K2In2Te3 (space group C2/m); r2SCAN+rVV10; shear modulus: 12 GPa; Young's modulus: 30 GPa
As1 Br2 Li5 S4 (120) (space group Amm2, no. 38); r2SCAN+rVV10 (remark: perhaps lowered by a distortion); surface energy: 0.36 J/m2
Li5 N4 Re1 (space group Pmmn, no. 59); r2SCAN+rVV10; formation energy: -0.81 eV/atom
KAu3Cd2 (space group Cmcm); r²SCAN; net magnetic moment: 0.00 μB/atom
Ba4 Nb2 O9 (space group P6̄2m, no. 189); r²SCAN; net magnetic moment: 0.00 μB/atom
CuMgInTe3 (space group C2221); HSE; formation energy: -0.62 eV/atom
zinc-blende MgSe (space group F-43m); ensemble Monte Carlo (on r2SCAN's valleys corrected by HSE06); fall of the electrons' velocity between the field of its maximum and twice that field: 17 %; maximum drift velocity of electrons: 1.74 10⁷ cm/s; field at which electrons reach 90% of their maximum velocity: 71 kV/cm; electron mobility along the field by Monte Carlo: 360 cm²/(V s); mean energy of electrons at 100 kV/cm: 0.367 eV; mean velocity of electrons over their first 50 nm at 100 kV/cm: 1.75 10⁷ cm/s
Cu2 Mg1 Se4 Si1 (space group Pmn2₁, no. 31); HSE; calculated band gap: 2.11 eV
Ca2 N2 Zn1 (space group I4/mmm, no. 139); r²SCAN; static dielectric constant: 14.0
Ba2 S1 (112) (space group P4/nmm, no. 129); r²SCAN; surface energy: 0.41 J/m2
O20 Sn7 Ti3 (space group Cmmm, no. 65); r²SCAN; energy above competing phases: 22 meV/atom; cohesive energy: 5.41 eV/atom
Ge1 Mn1 Ni6 (space group P4/mmm, no. 123); r²SCAN; net magnetic moment: 0.81 μB/atom